First-principles data

a-InGaZnO4 cooled at a rate of 3 × 10¹² K/s, O atom (bonded to 3 In; 3.09 Å from the defect) at an O vacancy holding one H (charge -1; as H on metal; the missing O was bonded to 1 In and 2 Ga; nearest metals Ga at 1.6 Å, In at 1.6 Å, Ga at 2.2 Å, In at 3.1 Å and Ga at 3.6 Å); r²SCAN (remark: not checked against measurements; a learned potential made the glass; metals trap two of the electrons, and in HSE06 such forms are almost never as stable as charge +1; without the cell's charged background, about 0.2 eV higher per unit of positive charge; with the core hole its sign may differ); ΔEB(O 1s, initial state) with respect to the pristine-film O average -0.48 eV; initial-state O 1s core-level shift (CLS) from the same atom's binding energy in the pristine structure -0.07 eV